Simulation summary

| Crystal | System | Functional | Remark | Result |
|---|---|---|---|---|
| Mg in place of Al paired with a vacancy of N at the 180° domain wall on (10-10) in wurtzite AlN | the zigzag inversion boundary IDB*, charge +2, defect at (0.333, 0.667, 0) and (-0.333, 0.333, 0) of the non-polar parent's cell, one defect per 93 Å² of wall | r2SCAN+rVV10 | not checked against measurements; uncorrected for its images' field, which can attract the wall | binding energy to the wall (positive if they attract) 0.594 eV; size of its energy difference between the two domains 0.000 eV |
| Hf-site Gd at the (011) head-to-tail 90° domain boundary in ferroelectric Pca21 HfO2 | twin law (a,b,c) → (a,c,b), defect of charge -1 at (0.5, 0.5, 0) in the nonpolar parent-phase cell, 1 defect/74 Å² of wall | r2SCAN on r2SCAN+rVV10 geometries | not checked against measurements; the two domains differ here, though by symmetry they shouldn't; the periodic cell distorts the wall's potential step; the wall slides freely from some places; uncorrected for its images' field, which can attract the wall | binding energy to the wall (positive if they attract) 0.183 eV |
| substitutional Ca on the Hf site with a paired O vacancy at the 180° domain boundary on the (010) plane in polar Pca2₁ Hf0.5Zr0.5O2 | with the tetragonal pattern reversed and the polar layers in register, which is locally Pbca, cations ordered in planes that alternate along c, charge 0, defect at (0, 0, 0) and (0.25, -0.25, 0.25) of the non-polar parent's cell, 3-fold O site, one defect per 53 Å² of wall | PBEsol on r2SCAN+rVV10 geometries | not checked against measurements | binding energy to the wall (positive if they attract) 0.084 eV; size of its energy difference between the two domains 0.000 eV |
| substitutional La on the Hf site with a paired O vacancy at the 180° domain boundary on the (100) plane in polar Pca2₁ HfO2 | with the tetragonal pattern reversed and the polar layers in register, charge +1, defect at (0, 0, 0) and (0.25, -0.25, -0.25) of the non-polar parent's cell, 3-fold O site, one defect per 51 Å² of wall | HSE06 on r2SCAN+rVV10 geometries | not checked against measurements; the wall slides freely from some places; the wall is held partway through a step, so it depends on the defects' spacing; uncorrected for its images' field, which can attract the wall | binding energy to the wall (positive if they attract) 1.021 eV |
| paired Sc_Al and O_N substituents at the 180° DW on (10-10) in wz-AlN | {10-10} inversion domain boundary, IDB* structure, charge state q = +1, defect at (0.333, 0.667, 0) and (-0.333, 0.333, 0) in fractions of the nonpolar parent cell, defect coverage one per 185 Å² | r2SCAN on r2SCAN+rVV10 geometries | not checked against measurements; uncorrected for its images' field, which can attract the wall | binding energy to the wall (positive if they attract) 0.220 eV; size of its energy difference between the two domains 0.000 eV |
| fluorine substituted for oxygen at the 180° domain wall on the (11-20) plane of LiNbO3 (space group R3c) | Y-type domain wall, defect charge +1, position (0.25, 0.625, 0.875) referred to the paraelectric parent's rhombohedral cell, one defect per 82 Å² in the wall plane | r2SCAN+rVV10 | not checked against measurements; uncorrected for its images' field, which can attract the wall | binding energy to the wall (positive if they attract) -0.024 eV; size of its energy difference between the two domains 0.019 eV |
| substitutional La on the Zr site with a paired O vacancy at the 180° domain boundary on the (100) plane in polar Pca2₁ ZrO2 | with the tetragonal pattern reversed and the polar layers in register, charge +1, defect at (0, 0, 0) and (0.25, -0.25, -0.25) of the non-polar parent's cell, 3-fold O site, one defect per 51 Å² of wall | r2SCAN+rVV10 | not checked against measurements; the wall slides freely from some places; the wall is held partway through a step, so it depends on the defects' spacing; uncorrected for its images' field, which can attract the wall | binding energy to the wall (positive if they attract) 0.820 eV |
| Fe in place of Al at the 180° domain wall on (10-10) in wurtzite AlN | the zigzag inversion boundary IDB*, charge 0, one defect per 93 Å² of wall | r2SCAN on r2SCAN+rVV10 geometries | not checked against measurements | binding energy to the wall (positive if they attract) 0.021 eV; size of its energy difference between the two domains 0.000 eV |
| Mg_Zn + V_O complex at the (21-30)-plane 180° domain wall in wurtzite ZnO | IDB* structure, kink-kink separation 2.5 cells, kink-mediated wall motion using the existing kinks, charge q = 0, defect at (0.333, 0.667, 0) + (0.333, 0.667, -0.5) in nonpolar-parent fractional coordinates, areal density 1/(89 Å²) on the wall | r2SCAN+rVV10 | not checked against measurements | binding energy to the wall (positive if they attract) 0.097 eV; size of its energy difference between the two domains 0.477 eV |
| a proton bound to O at the 180° domain wall on (100) in polar orthorhombic (Pca21) HfO2 | with the tetragonal pattern kept and the polar layers in register, charge +1, defect at (0.25, 0.75, 0.25) of the non-polar parent's cell, 3-fold O site, one defect per 51 Å² of wall | PBEsol on r2SCAN+rVV10 geometries | not checked against measurements; the fixed cell favours places midway through a step; uncorrected for its images' field, which can attract the wall | binding energy to the wall (positive if they attract) 0.010 eV |
| N in place of O at the 180° domain wall on (110) in polar orthorhombic (Pca21) Hf0.5Zr0.5O2 | with the tetragonal pattern reversed and the polar layers in register, cations ordered in planes that alternate along c, charge -1, defect at (0.25, 0.75, 0.25) of the non-polar parent's cell, 3-fold O site, one defect per 74 Å² of wall | PBEsol on r2SCAN+rVV10 geometries | not checked against measurements; uncorrected for its images' field, which can attract the wall | binding energy to the wall (positive if they attract) -0.006 eV; size of its energy difference between the two domains 0.000 eV |
| a vacancy of O at the 180° domain wall on (010) in polar orthorhombic (Pca21) HfO2 | with the tetragonal pattern reversed and the polar layers in register, which is locally Pbca, charge 0, defect at (0.25, 0.75, 0.25) of the non-polar parent's cell, 3-fold O site, one defect per 53 Å² of wall | HSE06 on r2SCAN+rVV10 geometries | not checked against measurements | binding energy to the wall (positive if they attract) 0.011 eV; size of its energy difference between the two domains 0.001 eV |
| paired Si_Al and C_N substituents at the 180° DW on (10-10) in wz-AlN | {10-10} inversion domain boundary, IDB* structure, charge state q = 0, defect at (0.333, 0.667, 0) and (-0.333, 0.333, 0) in fractions of the nonpolar parent cell, defect coverage one per 93 Å² | LDA on r2SCAN+rVV10 geometries | not checked against measurements | binding energy to the wall (positive if they attract) 0.055 eV; size of its energy difference between the two domains 0.000 eV |
| Cr substituting for Ga at the 180° domain wall on (10-10) in wurtzite GaN | zigzag inversion domain boundary (IDB*), charge state q = 0, one defect per 99 Å² of wall | r2SCAN on r2SCAN+rVV10 geometries | not checked against measurements | binding energy to the wall (positive if they attract) 0.263 eV; size of its energy difference between the two domains 0.000 eV |
| Ce substituting for Al at the 180° domain wall on (10-10) in wurtzite AlN | zigzag inversion domain boundary (IDB*), charge state q = +1, one defect per 93 Å² of wall | PBEsol on r2SCAN+rVV10 geometries | not checked against measurements; uncorrected for its images' field, which can attract the wall | binding energy to the wall (positive if they attract) 0.114 eV; size of its energy difference between the two domains 0.000 eV |
| Ta dopant on the Ti sublattice at the (100)-plane 180° domain wall in tetragonal PbTiO3 | a and b constrained to SrTiO3 substrate values, total defect charge q = +1, defect at x, y, z = (0.5, 0.5, 0.5) in the non-polar parent phase cell, one per 65 Å² of wall area | LDA on r2SCAN+rVV10 geometries | not checked against measurements; uncorrected for its images' field, which can attract the wall | binding energy to the wall (positive if they attract) 0.037 eV; size of its energy difference between the two domains 0.002 eV |
| Sc_Ga + V_N complex at the (21-30)-plane 180° domain wall in wurtzite GaN | IDB* structure, kink-kink separation 2.5 cells, kink-mediated wall motion using the existing kinks, charge q = +1, defect at (0.333, 0.667, 0) + (0.333, 0.667, -0.5) in nonpolar-parent fractional coordinates, areal density 1/(87 Å²) on the wall | HSE06 on r2SCAN+rVV10 geometries | not checked against measurements; uncorrected for its images' field, which can attract the wall | binding energy to the wall (positive if they attract) 0.424 eV; size of its energy difference between the two domains 0.012 eV |
| Al substituting for Zn at the 180° domain wall on (11-20) in wurtzite ZnO | one defect of charge +1 per 116 Å² of armchair inversion boundary | r2SCAN+rVV10 | not checked against measurements; uncorrected for its images' field, which can attract the wall | binding energy to the wall (positive if they attract) 0.053 eV; size of its energy difference between the two domains 0.000 eV |
| Zr-doped 180° (110) domain wall (Zr on the Hf site) in the polar orthorhombic Pca2_1 phase of Hf0.5Zr0.5O2 | with the tetragonal pattern reversed and the polar layers in register, cations ordered in planes that alternate along c, charge 0, defect at (0.5, 0.5, 0) of the non-polar parent's cell, one defect per 74 Å² of wall | r2SCAN+rVV10 | not checked against measurements | binding energy to the wall (positive if they attract) 0.027 eV; size of its energy difference between the two domains 0.000 eV |
| B in place of Al at the 180° domain wall on (10-10) in wurtzite AlN | the zigzag inversion boundary IDB*, charge 0, one defect per 93 Å² of wall | r2SCAN+rVV10 | not checked against measurements | binding energy to the wall (positive if they attract) 0.158 eV; size of its energy difference between the two domains 0.000 eV |
| Bi in place of Pb at the head-to-tail 90° domain wall on (101) in tetragonal PbTiO3 | charge +1, defect at (0, 0, 0) of the non-polar parent's cell, one defect per 89 Å² of wall | PBEsol on r2SCAN+rVV10 geometries | not checked against measurements; the periodic cell distorts the wall's potential step; uncorrected for its images' field, which can attract the wall | binding energy to the wall (positive if they attract) 0.068 eV; size of its energy difference between the two domains 0.001 eV |
| Mg in place of Ti paired with a vacancy of O at the head-to-tail 90° domain wall on (101) in tetragonal PbTiO3 | charge 0, defect at (0.5, 0.5, 0.5) and (0.5, 0.5, 0) of the non-polar parent's cell, one defect per 89 Å² of wall | LDA on r2SCAN+rVV10 geometries | not checked against measurements | binding energy to the wall (positive if they attract) 0.299 eV; size of its energy difference between the two domains 0.186 eV |
| Ti-site Sn dopant at a head-to-tail 90° domain wall on the (101) plane of tetragonal PbTiO3 | defect charge 0, position (0.5, 0.5, 0.5) in the cell of the nonpolar reference structure, wall area per defect 89 Å² | r2SCAN on r2SCAN+rVV10 geometries | not checked against measurements | binding energy to the wall (positive if they attract) 0.156 eV; size of its energy difference between the two domains 0.000 eV |
| nitrogen vacancy located in the (21-30) 180° domain wall of wurtzite-structure AlN | IDB* model, kink interval 2½ cells, step mechanism: kink motion, charge: +1, wall area per defect: 123 Å² | r2SCAN+rVV10 | not checked against measurements; uncorrected for its images' field, which can attract the wall | binding energy to the wall (positive if they attract) 0.236 eV; size of its energy difference between the two domains 0.000 eV |